Computed values

HSE06 run on ordered CdSe0.5Te0.5 (P3m1, #156) finished: volume = 32.1 Å³ per atom
r2SCAN run on AgAuCu (Imm2, #44) finished: volume = 15.5 Å³ per atom
PBEsol run on Na2O2Zn (I4/mmm, #139) finished: volume = 14.3 Å³ per atom
LDA run on Mg3Se4Sn (I-42m, #121) finished: volume = 28.3 Å³ per atom